Calculated properties

MS-PBEl predicts that the (10-10) facet of La3RhPt2Sn3 intermetallic (No. 189) (thickness t = 19.7 Å) has a WF of 2.6 eV.
BLYP predicts that a rubidium atom occupying a barium lattice site in ordered Ba0.5Ca0.5O (No. 62) (1/8 substitution) (remark: doubtful: the moment doesn't fit the electron count, so bands are partly filled on this k-mesh) has a calculated largest eigenvalue gap in the neighborhood of the Fermi level of 3.103 eV and a calculated E_gap (HOMO-LUMO) of 0.000 eV.
PET-OMat-S (machine-learned potential) predicts that Y8CoIr3Pd2 (Pm) has a v_t (polycrystal) of 1.944 km s⁻¹ and an elastic-constant Debye temperature T_D of 229.1 K.
HSE06 gives the vanadium cobalt nickel silicide VCoNi2Si5 (No. 44) (remark: doubtful: it includes the strain energy of another functional's geometry) an E_form of -0.4 eV atom⁻¹.
PBEsol gives a lead atom occupying a tin lattice site in Nb6IrSn intermetallic (No. 200) (1/4 substitution) a density of states within about 0.4 eV of the Fermi energy of 1.039 states/eV per atom.
optB86b-vdW gives a neutral antimony-on-phosphorus antisite in Ga6P2As3Sb (No. 25) (24-atom cell, chemical potentials of the pure elements) (remark: doubtful: it includes the strain energy of another functional's geometry) a formation enthalpy of 1.0 eV.
HSEsol predicts that the (1 1 1) facet of RhNi3 intermetallic (No. 221) (thickness t = 4.1 Å) (remark: doubtful: the run may have ended in a false, metastable or unconverged electronic or spin state) has a density of states within about 0.2 eV of the Fermi energy of 0.383 states/eV per atom, a spin polarization near the Fermi level of -23.28 % and a maximum site-projected spin moment of 1.124 μB.
HSE06 gives NbW (Cmmm) (remark: doubtful: it includes the strain energy of another functional's geometry) an E_form of 0.0 eV atom⁻¹.
HISS gives the (11-20) facet of sodium thallium chromium chloride NaTl2CrCl6 (No. 164) (thickness t = 10.3 Å) an electron affinity χ of 3.8 eV.
r2SCAN predicts that the (1 1 0) facet of Sc4RuAg3 intermetallic (No. 123) (thickness t = 6.9 Å) has an E_surf of 1.4 J/m2.
HISS gives a tellurium atom occupying a bromine lattice site in Li4CuNBr2 (No. 71) (1/10 substitution) (remark: doubtful: the cells may be in different spin or electronic states, so their differences needn't come from the stated change) a calculated largest eigenvalue gap in the neighborhood of the Fermi level of 1.817 eV, a calculated E_gap (HOMO-LUMO) of 1.067 eV and a maximum site-projected spin moment of 0.364 μB.
PBEsol predicts that the titanium vanadium tungsten silicide TiV2WSi2 (No. 6) has a volume per atom of 14 Å3/atom.
r2SCAN predicts that a neutral Sb-on-Sc antisite (14-fold site) in Sc5Sn2Sb (I4/mcm) (32-atom cell) (remark: doubtful: the average over energy may be far from the value at the Fermi level itself, and can even change the other way) has a density of states within about 0.4 eV of the Fermi energy of 0.926 states/eV per atom.
r2SCAN+rVV10 gives the (0 0 1) facet of Ti5MnPt6 intermetallic (No. 71) (thickness t = 17.6 Å) (remark: doubtful) a net magnetization of 0.5 μB/atom.
r2SCAN predicts that the (11-20) surface of SrIrCuZn (R3m) (8.6 Å film) has a WF of 3.5 eV.
HSE06 gives a neutral bismuth self-interstitial in calcium bismuth arsenide Ca2BiAs (No. 123) (32-atom cell, chemical potentials of the pure elements) (remark: doubtful: it includes the strain energy of another functional's geometry) a formation enthalpy of 2.1 eV.
HSE06 gives a neutral vacancy on the platinum sublattice (site 3 of 4) in Pt9ZnSn2 intermetallic (No. 123) (supercell of 24 atoms) (remark: doubtful: the average over energy may be far from the value at the Fermi level itself, and can even change the other way) a density of states within about 0.4 eV of the Fermi energy of 0.447 states/eV per atom.
r2SCAN predicts that Ir2PtNiAl4 (P4mm) has a lattice parameter a of 2.948 Å and a cell length c of 12.20 Å.
PBEsol predicts that a neutral vacancy on the sulfur sublattice (next to 1 Cu, 1 Ga and 2 Mn) in copper manganese gallium sulfide CuMnGaS3 (No. 1) (supercell of 36 atoms) has a mean outward displacement of first-shell atoms from the defect site of -0.517 Å and a largest atomic shift in the host crystal of 0.662 Å.
PET-MAD-S 1.6 (machine-learned potential) gives a tantalum atom occupying a cadmium lattice site in stannite copper cadmium germanium selenide (1/4 substitution) an energy of substitution of 1.4 eV.
HSE06+D3(BJ) predicts that a sheet of In2Sb2Se3Te3 (P1) (2 layers) has a density of states within about 0.2 eV of the Fermi energy of 0.193 states/eV per atom.
HSE06 predicts that Ni4AuAl3 intermetallic (No. 123) has a density of states within about 0.4 eV of the Fermi energy of 0.364 states/eV per atom.
PBEsol gives MgAg2Cu intermetallic (No. 139) a density of states within about 0.2 eV of the Fermi energy of 0.289 states/eV per atom, an average v_F of 12.18 10⁵ m/s, an arithmetic mean of the Voigt and Reuss shear moduli of 33.29 GPa, a Young's modulus E in the Hill approximation of 90.00 GPa, an elastic stiffness coefficient c11 of 124.7 GPa and an elastic stiffness coefficient c12 of 92.43 GPa.
r2SCAN predicts that the (10-10) surface of GdPdIn (P-62m) (13.1 Å film) has a density of states within about 0.2 eV of the Fermi energy of 0.633 states/eV per atom, a spin polarization near the Fermi level of 12.57 % and a maximum site-projected spin moment of 7.273 μB.